Computed values

We ran DD-PBE0 on HSE06 geometries on zinc replacing gallium neighboring zinc replacing gallium in wurtzite GaN in P63mc (charge -1, spin 1/2, about Cs symmetry, nucleus: Ga with 4 N at 1.92 to 1.96 Å, 3.69 Å from the atom with the most spin, mean of 2 alike) and found that its nuclear quadrupole coupling constant (NQCC) of gallium-69 is -8.76 MHz and its ∫(ρ↑ − ρ↓) dV over the atom's Voronoi cell is -0.002 electrons.